DFT results

- barium iron platinum oxide BaFePtO$_{6}$ (P$\bar{3}$1c), in the BaRuPtO$_{6}$ lattice: PBEsol+DMFT long-time d-shell moment in the paramagnet (maximum over sites) 2.674 μB, maximum instantaneous local moment of a d shell 3.004 μB